According to DFT-LDA, Bi3S3SbTe3 in #160 (uniaxial strain ε = -1% along [1-100]) has an electron effective mass of 0.19 m_0.
At the vdW-DF level, Al2O6SrTi in #155 shows an electron effective mass of 1.33 m_0.
At the DFT (PBE) level, yttrium scandate in #194 (under uniaxial strain of +1.6% in the [1-100] direction, other dimensions fixed) shows an electron effective mass of 0.95 m_0.
At the GLLB-SC level, a 2D slab of PtS2Se2Zr shows an electron effective mass of 0.40 m_0.
At the rSCAN level, BaO6SrTiZr in #25 ((001) biaxial strain, ε∥ = +4.5%, ε⊥ = 0) shows an electron effective mass of 0.92 m_0.
At the r2SCAN meta-GGA level, lanarkite-type dilead molybdate shows an electron effective mass of 1.05 m_0.
At the DFT-LDA level, AgCsF2 in #166 shows an electron effective mass of 0.45 m_0.
At the DFT (PBEsol) level, K2Li2NbO12Ta3 in #146 shows an electron effective mass of 1.08 m_0.
At the r2SCAN meta-GGA level, hematite (ferric oxide) (remark: doubtful: the run may have ended in a false, metastable or unconverged electronic or spin state) shows an electron effective mass of 3.17 m_0.
According to DFT (PBE), Ge3HfO9Ti2 in #99 has an electron effective mass of 0.43 m_0.
At the DFT (PBEsol) level, ordered Ga0.5Al0.5N in #156 shows an electron effective mass of 0.24 m_0.
According to DFT (PBEsol), AlN2Y in #156 has an electron effective mass of 0.31 m_0.
When Bi2Se3 (trigonal, R-3m) is measured, the electron mass is 0.15 m_e (density-of-states). According to r2SCAN+rVV10, Bi2Se3 in Pnma has an electron effective mass of 0.44 m_0.
At the DFT (PBE) level, CdO4SiZn in #74 shows an electron effective mass of 0.28 m_0.
At the DFT (PBEsol) level, ordered Ba0.5Ca0.5F2 in #166 (-0.75% biaxial strain parallel to (11-20)) shows an electron effective mass of 0.50 m_0.
At the DFT-LDA level, InN7Sc6 in #71 (+4.5% [100]/[001] shear strain) (remark: doubtful: the gap is so narrow that the bands may be inverted) shows an electron effective mass of 0.24 m_0.
According to DFT (PBE), CSSc2 in #156 has an electron effective mass of 1.21 m_0.
At the DFT-LDA level, NaCl-type cesium fluoride (pressurized to 4 GPa) shows an electron effective mass of 0.83 m_0.
At the r2SCAN meta-GGA level, ScGa2AlN4 in P3m1 shows an electron effective mass of 0.24 m_0.
At the DFT-LDA level, Cs2NbO6Ta in #123 shows an electron effective mass of 0.40 m_0.
At the DFT (PBEsol) level, Al2CdSe2Te2 in #5 (+3% biaxial strain parallel to (001)) shows an electron effective mass of 0.17 m_0.
According to DFT (PBEsol), PZT 50/50 in #99 (remark: doubtful) has an electron effective mass of 0.95 m_0.
According to r2SCAN meta-GGA, zinc metavanadate in #5 (remark: doubtful: this method may have relaxed the cell to another structure than the given one) has an electron effective mass of 3.78 m_0.
According to r2SCAN meta-GGA, Ge2BiSbTe5 in P1 (P1 order with 56% unlike pairs) has an electron effective mass of 0.14 m_0.